Formula	System	Method	Remark	Result
densified SiO2 glass	reaction Si-O + HCl → Si-Cl + H-O of one molecule with one Si-O bond, at one 1.62 Å bond picked as typical, with the attacked Si bonded to 4 O, and the leaving O to 2 Si at an angle of 139° to the bond	r2SCAN+rVV10	barely checked against measurements; the glass is a bond-switching model; probably about 0.2 eV too low, to judge by coupled cluster on molecules; the attacked bond doesn't fully break	reaction barrier measured from the free molecule and the empty glass 2.17 eV; reaction barrier measured from the molecule's most stable state beside the bond 1.46 eV
NH2/OH/NH-terminated a-Si2N2O (1.7, 3.4 and 3.4 groups/nm², respectively)	etch step (*NH)(*O)SiF2 + HF(g) + HF(g) → (*NH)SiF3 + *OH + HF(g) (HF breaking the Si-O back bond, with a second HF as the proton's relay; once the site has reacted with 1 HF), at the Si that starts bonded to F at 1.58, F at 1.60, O at 1.62 and N at 1.68 Å, whose 1.62 Å bond breaks, 1.18 nm² cell	HSE06-D3(BJ)//r2SCAN+rVV10	r2SCAN+rVV10 missed its lab check on barriers; a higher saddle may lie on the way; its edge-sharing tetrahedra may be unusually reactive; one patch of a glass that a learned potential made; one site of one small amorphous model; the saddle covers only a later part of the step; the surface is metastable, as it has a lower form	energy of the transition state with respect to the infinitely separated reactants 0.36 eV
amorphous phase of GeSe2	reaction Se-Se + HBr → Se-Br + H-Se of one molecule with one Se-Se bond, at one 2.34 Å bond picked for a low transition state and for a low product, with the attacked Se bonded to 1 Se and 1 Ge, and the leaving Se to 1 Se and 1 Ge at an angle of 101° to the bond	PBE0-D3(BJ) on r2SCAN+rVV10 geometries	barely checked against measurements; a learned potential made the glass; other bonds change too; probably about 0.2 eV too low, to judge by coupled cluster on molecules; the highest of 2 saddles; counted from a lower form of the glass	reaction barrier measured from the free molecule and the empty glass 0.71 eV
amorphous phase of GeSe	reaction Ge-Se + HF → Ge-F + H-Se of one molecule with one Ge-Se bond, at one 2.4 Å bond picked for a low product, with the attacked Ge bonded to 4 Se, and the leaving Se to 2 Ge at an angle of 94° to the bond	rev-vdW-DF2 on r2SCAN+rVV10 geometries	barely checked against measurements; a learned potential made the glass; other bonds change too; probably about 0.2 eV too low, to judge by coupled cluster on molecules	reaction barrier measured from the free molecule and the empty glass 0.67 eV; reaction barrier measured from the molecule's most stable state beside the bond 0.81 eV